Computed values

At the r2SCAN+rVV10 level, Ni$_{3}$Nb (P6$_{3}$/mmc) shows a density of states within about 0.2 eV of the Fermi energy of 0.531 states/eV per atom.
At the PET-OMAD-S (machine-learned potential) level, CdZn$_{2}$BeSeTe$_{3}$ (Cm) shows a V/N of 26.4 Å³/atom.
At the N12 level, ScCo2ZnGe2 (P-3m1) shows a density of states within about 0.4 eV of the Fermi energy of 0.675 states/eV per atom.
At the PBEsol+DMFT level, the (010) surface of Co2Pt2NiAl (C2/m) (3.7 Å film) shows a maximum long-time d-shell magnetic moment in the paramagnetic phase of 1.727 Bohr magnetons, a maximum instantaneous local moment of a d shell of 1.921 Bohr magnetons and a quasiparticle mass enhancement of 8.252.
According to SOGGA, ScTeSe (Cmcm) has a density of states within about 0.2 eV of the Fermi energy of 0.293 states/eV per atom.
According to r2SCAN+SOC, substitutional Ge on the Al site (next to 6 Al, 3 Hf and 3 Nb) in Al$_{2}$NbHf$_{3}$C$_{2}$ (P3m1) (site fraction 1/8) has a substitutional energy of -0.30 eV.
At the AM05 level, a (010)-oriented surface of Mo$_{2}$Ta$_{2}$C$_{3}$ (C2/m) (6.2 Å thick layer) shows a density of states within about 0.2 eV of the Fermi energy of 0.665 states/eV per atom.
At the r²SCAN level, Ag4Hg2Sn2SeS7 (P1) shows a mean separation ⟨d⟩ between sulfur and its 4 closest neighbors of 2.527 angstrom.
According to r²SCAN, a (110)-oriented surface of Ni$_{2}$W (Immm) (4.2 Å thick layer) has a work function of 4.91 eV.
At the GGA-PBEsol level, a neutral vacant Pd site in Pd$_{2}$LaMg$_{10}$ (P-1) (26-atom supercell, elemental reference states) (remark: doubtful: it relaxed to a cell whose proportions differ from the given one's by over 8%) shows an E$_{form}$ of 2.41 eV.
According to r²SCAN, a neutral vacant B site in K$_{3}$BP$_{2}$ (C2/c) (24-atom supercell, elemental reference states) has an E$_{form}$ of 1.29 eV.
At the HSE level, a (100)-oriented surface of GaMgNO (Pca2$_{1}$) (11.2 Å thick layer) shows a computed lowest direct band-gap energy E$_{dir}$ of 2.971 eV.